First-principles data

harmonic transition-state theory on optB88-vdW//rev-vdW-DF2 run on TiSi2(131) surface step CH3NCH2(ad) → CH3NCH(ad) + H(ad) (Strukturbericht C54, Si/Ti-terminated, cell edges a < b < c) (remark: the same calculation in rev-vdW-DF2 missed its lab check on barriers) finished: log10 k_fwd (s⁻¹) at 200 °C = 8.0, log10 k_fwd (s⁻¹) at 300 °C = 9.0, log10 k_fwd (s⁻¹) at 400 °C = 9.7, log10(k_rev/s⁻¹) at 300 °C, per site at unit coverages = 9.0, log10 of the reactive sticking coefficient at 300 °C = 0.0
harmonic transition-state theory on rev-vdW-DF2 run on loss of one H atom from adsorbed CH2NC to the Mo(111) surface, leaving CHNC* and H* (remark: this method missed its lab check on barriers) finished: log10 k_fwd (s⁻¹) at 200 °C = 10.1, log10 k_fwd (s⁻¹) at 300 °C = 10.6, log10 k_fwd (s⁻¹) at 400 °C = 10.9, log10(k_rev/s⁻¹) at 300 °C, per site at unit coverages = 6.6
harmonic transition-state theory on optB88-vdW//rev-vdW-DF2 run on the reaction Ru(EtCp)2* → Ru(cyclo[C(CH2CH2)CHCHCHCH])(EtCp)* + H* on Ru(10-11) (remark: the same calculation in rev-vdW-DF2 missed its lab check on barriers) finished: log10 k_fwd (s⁻¹) at 200 °C = 4.6, log10 k_fwd (s⁻¹) at 300 °C = 5.9, log10 k_fwd (s⁻¹) at 400 °C = 6.9, log10(k_rev/s⁻¹) at 300 °C, per site at unit coverages = -15.2, log10 of the reactive sticking coefficient at 300 °C = 0.0
harmonic transition-state theory on rev-vdW-DF2 run on elementary step Ti(NH)Br* → TiBr* + NH* on TiN(100) with mixed N/Ti termination (remark: this method missed its lab check on barriers; the saddle has no imaginary mode on a rigid slab) finished: log10 k_fwd (s⁻¹) at 200 °C = -15.5, log10 k_fwd (s⁻¹) at 300 °C = -10.6, log10 k_fwd (s⁻¹) at 400 °C = -7.1, log10(k_rev/s⁻¹) at 300 °C, per site at unit coverages = 10.6
harmonic transition-state theory on rev-vdW-DF2 run on the reaction AlHCl* → AlCl* + H* on W(110) (remark: this method missed its lab check on barriers; no saddle, as the path falls straight to the products) finished: log10 k_fwd (s⁻¹) at 200 °C = 12.4, log10 k_fwd (s⁻¹) at 300 °C = 12.4, log10 k_fwd (s⁻¹) at 400 °C = 12.4, log10(k_rev/s⁻¹) at 300 °C, per site at unit coverages = 11.0
harmonic transition-state theory on optB88-vdW//rev-vdW-DF2 run on loss of one H atom from adsorbed CCHCHCCHO to the Rh(211) surface, leaving CCHCHCCO* and H* (remark: the same calculation in rev-vdW-DF2 missed its lab check on barriers) finished: log10 k_fwd (s⁻¹) at 200 °C = 4.9, log10 k_fwd (s⁻¹) at 300 °C = 6.4, log10 k_fwd (s⁻¹) at 400 °C = 7.4, log10(k_rev/s⁻¹) at 300 °C, per site at unit coverages = 4.2
harmonic transition-state theory on optB88-vdW//rev-vdW-DF2 run on dissociation of adsorbed Ir(cyclo[C(CHCH3)CHCHCHCH]) into Ir* and cyclo[C(CHCH3)CHCHCHCH]* on Ir(211) (remark: the same calculation in rev-vdW-DF2 missed its lab check on barriers; the saddle has no imaginary mode on a rigid slab) finished: log10 k_fwd (s⁻¹) at 200 °C = 3.0, log10 k_fwd (s⁻¹) at 300 °C = 4.7, log10 k_fwd (s⁻¹) at 400 °C = 5.9, log10(k_rev/s⁻¹) at 300 °C, per site at unit coverages = 7.5
harmonic transition-state theory on r²SCAN+rVV10//rev-vdW-DF2 run on dissociation of adsorbed HCl into adsorbed Cl and H on Si-terminated tetragonal MoSi2(112) (remark: the same calculation in rev-vdW-DF2 missed its lab check on barriers) finished: log10 k_fwd (s⁻¹) at 200 °C = 9.9, log10 k_fwd (s⁻¹) at 300 °C = 10.2, log10 k_fwd (s⁻¹) at 400 °C = 10.4, log10(k_rev/s⁻¹) at 300 °C, per site at unit coverages = -5.5, log10 of the reactive sticking coefficient at 300 °C = -1.5